## uncovered (110) face of molybdenum, surface Mo atom (bonded to 10 Mo, and to Cl of the adsorbate; level with the adsorbate-free surface's top heavy atom; one of 6 alike) beside reacted SiMeCl3 (split into CH3Si (on Mo) and 3 × Cl (on Mo)), coverage = 0.89/nm2
r²SCAN ΔSCF on r²SCAN+rVV10 geometries results
remark: its lab check passed, but had no case like this; other products may be lower
Mo 3d5/2 core-level binding energy (CLBE, Fermi-level reference, aligned to one measured peak): 227.72 eV
Mo 3d5/2 CLS relative to the substrate component: -0.17 eV
Mo 3d5/2 XPS shift due to initial-state effects, measured from the substrate's own peak: -0.02 eV
relaxation contribution to the Mo 3d5/2 chemical shift with respect to the substrate peak: -0.15 eV

## bare (110) surface of rutile TiO2, Mo atom (in F4Mo; bonded to 4 F, and to 2 O of the surface) of reacted MoF6 (split into F4MoO (with O from the slab, on O and Ti) and 2 × F (on Ti)), coverage = 0.87/nm2
HSE06 ΔSCF on r²SCAN+rVV10 geometries results
remark: its lab check passed, but had no case like this; its calibration, in a metal, may not carry over; other products may be lower; less sure, as electrons probably drifted into a level that the hole pulls down; functionals disagree widely; less sure for a transition metal in a compound
BE(Mo 3d5/2) relative to E_vac of the surface prior to adsorption (single-line experimental calibration): 239.96 eV

## Mo(110)–amorphous Al2O3–Mo(110) junction with O added at an areal density of 6.2 nm⁻², Mo atom (bonded to 1 O at 2.21 Å, 9 Mo at 2.59 to 3.25 Å and 1 Al at 2.75 Å; bonded to the added Al; in the electrode's outer plane) at Al on Mo's site (1.0 Å outside the electrode's outer plane) in a stack
LAK ΔSCF on r²SCAN geometries results
remark: atoms' shifts narrowly missed their lab check; one small model of the interface; the stack has a lower, rebuilt form
Mo 3d5/2 XPS peak position in binding energy (E_F = 0, calibrated to one measured peak): 227.84 eV
E_B(Mo 3d) − mean E_B(Mo 3d, defect-free electrode interior): -0.28 eV

## amorphous Al2O3 with 7.2 OH per nm², Mo atom (bonded to 4 N) of intact adsorbed Mo(NtBu)2(NMe2)2, coverage 0.45 per nm²
PBEsol ΔSCF on r²SCAN+rVV10 geometries results
remark: its lab check passed, but had no case like this; one small patch, and a learned potential made the glass; the surface is metastable, as it has a lower form; its calibration, in a metal, may not carry over; at best metastable, as a reacted form is lower; a bond of the surface opens; less sure for a transition metal in a compound
BE(Mo 3d5/2) relative to E_vac of the surface prior to adsorption (single-line experimental calibration): 235.50 eV